Calculated properties

amorphous In-Ga oxide (In:Ga = 1:1), O atom (bonded to 2 In and 1 Ga; 3.00 Å from the defect) at interstitial H (charge -1; as a hydroxyl; nearest metals Ga at 2.5 Å, Ga at 2.5 Å, Ga at 2.5 Å, In at 2.5 Å and Ga at 3.1 Å) by r²SCAN (remark: not checked against measurements; a learned potential made the glass; metals trap two of the electrons, and in HSE06 such forms are almost never as stable as charge +1; includes a lasting rearrangement of the glass; without the cell's charged background, about 0.2 eV higher per unit of positive charge; with the core hole its sign may differ) → initial-state O 1s binding-energy shift (relative to its element's mean in the defect-free film) -0.49 eV, initial-state O 1s binding-energy shift (relative to the same atom without the defect) -0.05 eV
amorphous InGaZnO4, Ga atom (neighbours O at 1.84, 1.84, 1.86 and 1.87 Å; nearest metal Zn at 3.09 Å), defect-free, quenched sample 1 by r²SCAN (remark: not checked against measurements; a learned potential made the glass) → initial-state Ga 1s binding-energy shift (relative to its element's mean in the defect-free film) -0.06 eV
dissociation of adsorbed AlH(CH3)2 into adsorbed AlH(CH3) and CH3 on Al-terminated θ-CuAl2(001) with 6.8 preadsorbed CH3 per nm², surface cell area 1.46 nm² by harmonic transition-state theory on r2SCAN+rVV10//rev-vdW-DF2 (remark: the same calculation in rev-vdW-DF2 missed its lab check on clean surfaces' barriers; the surface itself rearranges; the layer rearranges into a higher form than its reference, and a lower one may exist; the saddle has no imaginary mode on a rigid slab) → log10 of the forward rate constant in s⁻¹ (200 °C) 7.9, log10 of the forward rate constant in s⁻¹ (300 °C) 8.7, log10 of the forward rate constant in s⁻¹ (400 °C) 9.3, log10 of the backward rate constant in s⁻¹ (300 °C, per site at unit coverages) 11.1
lone rhodium adatom on suspended monolayer graphene with a subnanometre one-ring pore (six C atoms removed) whose 6 edge atoms are each capped by one fluorine atom, as-landed position, N_sheet = 72 with PBC by r2SCAN+rVV10 → work function (on the atom's side) 3.95 eV
rhombohedral LaAlO3, point defect Sn_Al by r2SCAN with HSE06 band edges (remark: a further charge may be stable; this method missed its lab check) → highest stable charge 1 e, lowest stable charge 0.00 e
amorphous HfO2 with 6.7 F/nm², reaction Hf(OCH3)4* → Hf vacancy + Hf(OCH3)4(g) at a top Hf atom (originally bonded to 5 F and 1 O), 1.19 nm² surface cell by r2SCAN+rVV10 (remark: not checked against measurements; one patch of a glass that a learned potential made; the surface is metastable, as it has a lower form) → desorption energy of the etch product 5.44 eV
BCl3 adsorbed on the clean In0.5Ga0.5As(110) surface, molecular adsorption, coverage 0.69 nm⁻² by r2SCAN+rVV10 (remark: the alloy is an ordered stand-in) → net Bader charge on the adsorbate -0.50 e, vacuum level shift on adsorption 0.35 eV
homogeneous gas-phase protolytic reaction between Zn(C2H5)2 and HI producing Zn(C2H5)I and C2H6 by PW6B95-D3(BJ)//ωB97X-D3(BJ) (remark: the same calculation in ωB97M-V missed its lab check on activation energies) → activation enthalpy at 298 K (from separated reactants, singlet path) 12.5 kJ/mol